1. SnHgLi2Te4 (I-42m): hybrid DFT (HSE06) calculated lowest direct bandgap 1.27 eV, calculated SOC-corrected band gap 0.98 eV
2. corundum-type Ta2Mg4O9: DFT (r2SCAN) depth of the in-gap state of the self-trapped hole 2.28 eV, hole self-trapping energy 0.862 eV
3. ZnOs2Ru3Si4(001) slab (P4/mmm): DFT (r2SCAN) (remark: on the Os side of (001), next to Os) r2SCAN N2* dissociation barrier 0.98 eV, r2SCAN final-state (FS) energy of N2 split into neighbouring adsorbates -1.05 eV, transition-state (TS) energy for N2 splitting at the r2SCAN level -0.258 eV
4. Al5Co4Si(0001) slab (P3m1): DFT (r2SCAN) (remark: on the first side of (0001), nearest to Al and Co) r2SCAN final-state (FS) energy of H2 split into neighbouring adsorbates -0.74 eV
5. ScIn17Al6O36 (P1): DFT (r2SCAN) mean atomic volume 11.8 Å³ per atom
6. ScCu6O8 (Fm-3m): DFT (r2SCAN) mean atomic volume 12.5 Å³ per atom
7. rock-salt YBi (Fm-3m): DFT (r2SCAN) enthalpy of formation -1.13 eV per atom [observed: formation enthalpy -44 kcal/mol, or -0.954 eV/atom (NaCl type)]
8. BeNb2 (I4/mcm): DFT (r2SCAN) theoretical density 7.27 g cm⁻³, energy relative to competing phases 13 meV/atom, E_coh per atom 5.67 eV per atom, density of states at the Fermi energy 0.73 per eV per atom
9. AlCaSr2O4F (Fmmm): DD-r2SCANH with spin-orbit coupling calculated band gap 7.86 eV
10. Hg3AuMg4(103) slab (P4/mmm): DFT (r2SCAN) surface energy 0.73 J m⁻²
11. Zn2GeSe4 (I-42m): r2SCAN+rVV10 enthalpy of formation -0.59 eV per atom
12. Sc3Cu2Ga (P-3m1), (0001) surface: DFT (r2SCAN) (remark: on (0001), O next to Sc, H to Cu and Sc) r2SCAN H2O* dissociation barrier 0.33 eV, transition-state (TS) energy for H2O splitting at the r2SCAN level -0.601 eV, r2SCAN final-state (FS) energy of H2O split into neighbouring adsorbates -2.21 eV
13. Sr2SnO4 (strontium orthostannate) (Cmce): hybrid DFT (HSE06) magnetic moment per atom 0.00 μ_B/atom
14. CaGe3O4 (P-62c): DD-r2SCANH with spin-orbit coupling calculated band gap 3.69 eV
15. BiSn2In(101) slab (Pmmn): r2SCAN+rVV10 surface energy 0.54 J m⁻²
16. GaPtZr4(310) slab (P4/mcc): DFT (r2SCAN) surface energy 1.86 J m⁻²
17. Cr2FeLi3O6 (C2/m): hybrid DFT (HSE06) calculated lowest direct bandgap 2.69 eV
18. ilmenite-type zinc metatitanate, Li_Zn defect: r2SCAN, against HSE06's band edges donor depth below Ec 4.10 eV, acceptor transition level relative to the valence band maximum 0.67 eV, trap depth of the deepest defect level, relative to the nearest band edge 0.67 eV
19. Ti5Ba2O9 (Pmm2): r2SCAN+U largest atom-resolved magnetic moment 0.68 μB, saturation magnetisation μ_0M_s 0.00 T, FM stabilisation energy against the most favourable competing order -50 meV per magnetic atom
20. MgBi4O9 (P2/c): DFT (r2SCAN) mean atomic volume 14.2 Å³ per atom
21. AlPdZr (Amm2): DFT (r2SCAN) magnetic moment per atom 0.24 μ_B/atom
22. ZrTi2O6 (P1): DD-RSH-CAM with spin-orbit coupling calculated band gap 5.32 eV
23. MgGeTeO6 (P42nm): hybrid DFT (HSE06) calculated band gap 3.15 eV
24. ScRuGe (P-62m): r2SCAN+rVV10 theoretical density 7.58 g cm⁻³, energy relative to competing phases -125 meV/atom, E_coh per atom 5.85 eV per atom, density of states at the Fermi energy 0.27 per eV per atom
25. Zn5K2As4(100) slab (Cmcm): RPBE DFT-RPBE adsorption energy Ead of molecularly adsorbed CO2 -0.18 eV
26. AlSiCN(11-20) slab (P3m1): r2SCAN+rVV10 semilocal EA 1.98 eV, semilocal IP 5.81 eV
27. MgNi2O3 (Immm), (103) surface: r2SCAN+U ionisation energy 5.10 eV
28. Ti6Ge5 (Ibam): DFT-LDA theoretical density 6.52 g cm⁻³, energy relative to competing phases 12 meV/atom, density of states at the Fermi energy 0.89 per eV per atom
29. Ca7SnN6 (Ibam), Au on Sn's site: r2SCAN, against HSE06's band edges donor depth below Ec 0.85 eV, acceptor transition level relative to the valence band maximum 1.24 eV, trap depth of the deepest defect level, relative to the nearest band edge 0.85 eV
30. RhCr7Nd8O24 (P-1): r2SCAN+U (remark: 4f moments left out) largest atom-resolved magnetic moment 2.39 μB, saturation magnetisation μ_0M_s 0.08 T, FM stabilisation energy against the most favourable competing order -36 meV per magnetic atom
31. Ta2Hf3Ge3(10-10) slab (P63/mcm): the study of adsorption in HSE06 (starting from r2SCAN's structures) hydrogen adsorption energy calculated with the HSE06 hybrid functional -1.361 eV
32. InZn2AgS4 (I-4), neutral V_S defect, S-rich: r2SCAN+rVV10 E_f 2.58 eV